harmonic transition-state theory on RPBE//rev-vdW-DF2 predicts that the conversion of adsorbed HCOOH to adsorbed CHOH plus adsorbed oxygen on Ru(0001) covered beforehand by 1.3 DMPD per nm² (1.59 nm² cell, dmpd: 2,4-dimethylpentadienyl) has a log10 of the forward rate constant in s⁻¹ (200 °C) of 3.0, a log10 of the forward rate constant in s⁻¹ (300 °C) of 4.7 and a log10 of the forward rate constant in s⁻¹ (400 °C) of 5.8.
harmonic transition-state theory on r²SCAN+rVV10//rev-vdW-DF2 predicts that the reaction HCOOH* → HCOO* + H* on Mo(321) precovered with 10.8 F per nm² (1.11 nm² cell) (remark: the same calculation in rev-vdW-DF2 missed its lab check on clean surfaces' barriers) has a log10 of the forward rate constant in s⁻¹ (200 °C) of 7.3, a log10 of the forward rate constant in s⁻¹ (300 °C) of 8.3, a log10 of the forward rate constant in s⁻¹ (400 °C) of 9.1 and a log10 of the backward rate constant in s⁻¹ (300 °C, per site at unit coverages) of 1.9.
harmonic transition-state theory on rev-vdW-DF2 gives the reaction Mo((CH3)3CN)2(N(CH3)2)2* → Mo(CH3C(CH2)(CH3)N)((CH3)3CN)(N(CH3)2)2* + H* on Si-terminated Mo3Si(110) (remark: this method missed its lab check on barriers) a log10 of the forward rate constant in s⁻¹ (200 °C) of -3.6, a log10 of the forward rate constant in s⁻¹ (300 °C) of -0.6 and a log10 of the forward rate constant in s⁻¹ (400 °C) of 1.4.
harmonic transition-state theory on rev-vdW-DF2 gives the reaction Si2Cl6* → 2 SiCl3* on Si-terminated tetragonal MoSi2(112) precovered with 2.4 (CH3)3CN per nm² (1.65 nm² surface supercell) (remark: this method missed its lab check on clean surfaces' barriers; only an estimate, as no saddle converged; may be too fast, as any rise to the separated fragments isn't counted) a log10 of the forward rate constant in s⁻¹ (200 °C) of -1.3, a log10 of the forward rate constant in s⁻¹ (300 °C) of 1.4, a log10 of the forward rate constant in s⁻¹ (400 °C) of 3.3 and a log10 of the reaction probability per collision from the gas (300 °C, if the layer doesn't block it) of -11.5.
harmonic transition-state theory on r²SCAN+rVV10//rev-vdW-DF2 predicts that cyclo[CCCHCH(O)CH](ads) → CHCCCHCHO(ads) on Rh(100) (remark: the same calculation in rev-vdW-DF2 missed its lab check on barriers) has a log10 of the forward rate constant in s⁻¹ (200 °C) of 1.4, a log10 of the forward rate constant in s⁻¹ (300 °C) of 3.6, a log10 of the forward rate constant in s⁻¹ (400 °C) of 5.2 and a log10 of the backward rate constant in s⁻¹ (300 °C) of -4.2.
harmonic transition-state theory on r²SCAN+rVV10//rev-vdW-DF2 gives the reaction Hf(MeCp)2(NH3)* → Hf(MeCp)(NH3)* + (MeCp)* on Hf/N-terminated HfN(100) (remark: the same calculation in rev-vdW-DF2 missed its lab check on barriers) a log10 of the forward rate constant in s⁻¹ (200 °C) of 5.9, a log10 of the forward rate constant in s⁻¹ (300 °C) of 7.4, a log10 of the forward rate constant in s⁻¹ (400 °C) of 8.5 and a log10 of the backward rate constant in s⁻¹ (300 °C, per site at unit coverages) of 0.3.
harmonic transition-state theory on rev-vdW-DF2 predicts that the surface reaction NH3(ads) + O(ads) → NH2(ads) + OH(ads) on Ir(111) bearing 9.7 preadsorbed O per nm² (1.03 nm² surface supercell) (remark: this method missed its lab check on clean surfaces' barriers; the layer rearranges into a higher form than its reference, and a lower one may exist; the search may have missed a lower arrangement of the layer) has a log10 of the forward rate constant in s⁻¹ (200 °C, per site at unit coverages) of 7.1, a log10 of the forward rate constant in s⁻¹ (300 °C, per site at unit coverages) of 8.2, a log10 of the forward rate constant in s⁻¹ (400 °C, per site at unit coverages) of 8.9 and a log10 of the backward rate constant in s⁻¹ (300 °C, per site at unit coverages) of 12.8.
harmonic transition-state theory on rev-vdW-DF2 gives SiHOCH(CH3)2* dissociation to SiOCH(CH3)2* + H* on the Ti5Si3(0001) surface exposing both Si and Ti (remark: this method missed its lab check on barriers; the program warned about an electronic state; the barrier may be too low, as DFT didn't follow the whole path) a log10 of the forward rate constant in s⁻¹ (200 °C) of 6.2, a log10 of the forward rate constant in s⁻¹ (300 °C) of 7.4, a log10 of the forward rate constant in s⁻¹ (400 °C) of 8.3 and a log10 of the backward rate constant in s⁻¹ (300 °C, per site at unit coverages) of 1.9.
harmonic transition-state theory on rev-vdW-DF2 gives the reaction Ni(CH2CHCH2)(Cp)* → Ni(CH2CCH2)(Cp)* + H* on Ni-terminated δ-Ni2Si(100) (axes b < a < c) precovered with 1.9 CH2CHCH2 per nm² (1.05 nm² cell) (remark: this method missed its lab check on clean surfaces' barriers; the layer rearranges into a higher form than its reference, and a lower one may exist; an adsorbate's ring lies on the surface, and has nearly left its metal; close to its periodic image, so may depend on the cell's size; DFT didn't follow the whole path; may be too fast, as any rise to the separated fragments isn't counted) a log10 of the forward rate constant in s⁻¹ (200 °C) of 1.9, a log10 of the forward rate constant in s⁻¹ (300 °C) of 3.9 and a log10 of the forward rate constant in s⁻¹ (400 °C) of 5.3.
harmonic transition-state theory on r²SCAN+rVV10//rev-vdW-DF2 predicts that the dissociation of adsorbed SiH3CH3 into adsorbed CH3 and SiH3 on the Si-terminated Mo5Si3(110) surface (remark: the same calculation in rev-vdW-DF2 missed its lab check on barriers; it probably has a faster way to split) has a log10 of the forward rate constant in s⁻¹ (200 °C) of -7.0, a log10 of the forward rate constant in s⁻¹ (300 °C) of -3.6, a log10 of the forward rate constant in s⁻¹ (400 °C) of -1.2, a log10 of the backward rate constant in s⁻¹ (300 °C, per site at unit coverages) of -4.7 and a log10 of the reaction probability per collision from the gas (300 °C) of -8.2.
harmonic transition-state theory on r²SCAN+rVV10//rev-vdW-DF2 predicts that the reaction SiH2Cl2* → SiH2Cl* + Cl* on Ru/Si-terminated CsCl-type RuSi(110) with 6.2 CO per nm² preadsorbed (0.97 nm² surface supercell) (remark: the same calculation in rev-vdW-DF2 missed its lab check on clean surfaces' barriers) has a log10 of the forward rate constant in s⁻¹ (200 °C) of 1.8, a log10 of the forward rate constant in s⁻¹ (300 °C) of 3.7, a log10 of the forward rate constant in s⁻¹ (400 °C) of 5.0 and a log10 of the reaction probability per collision from the gas (300 °C, if the layer doesn't block it) of -2.2.
harmonic transition-state theory on rev-vdW-DF2 gives the reaction Al(dmap)I2* → AlI2* + dmap* on Al/Cu-terminated θ-CuAl2(101) (dmap: 1-dimethylamino-2-propoxide) (remark: this method missed its lab check on barriers; an earlier saddle may be higher) a log10 of the forward rate constant in s⁻¹ (200 °C) of 3.2, a log10 of the forward rate constant in s⁻¹ (300 °C) of 5.0, a log10 of the forward rate constant in s⁻¹ (400 °C) of 6.3, a log10 of the backward rate constant in s⁻¹ (300 °C, per site at unit coverages) of 5.3 and a log10 of the reaction probability per collision from the gas (300 °C) of -0.8.